DFT results

Formula & Case & Theory & Remark & Fermi-referenced Co 2p3/2 XPS binding energy calibrated to a single measured peak [eV] \\
\hline
bare CoSi2(111), ending in a Si-Co-Si trilayer & surface Co atom (bonded to 7 Si, and to I of the adsorbate; 0.4 Å below the adsorbate-free surface's top heavy atom) beside intact adsorbed HI, coverage 0.91 per nm² & r2SCAN ΔSCF on r2SCAN+rVV10 geometries & its lab check passed, but had no case like this; its calibration, in a metal, may not carry over; at best metastable, as a reacted form is lower & 778.23 \\
clean Co(0001) surface & surface Co atom (bonded to 9 Co, and to Cl of the adsorbate; 0.1 Å above the adsorbate-free surface's top heavy atom; one of 7 alike) beside reacted Si2Cl6 (split into Cl3Si2 (on Co) and 3 × Cl (on Co)), at a coverage of 1.19/nm² & r2SCAN ΔSCF on r2SCAN+rVV10 geometries & its lab check passed, but had no case like this; its calibration, in a metal, may not carry over; other products may be lower; about the mean of a spin-split line & 778.21 \\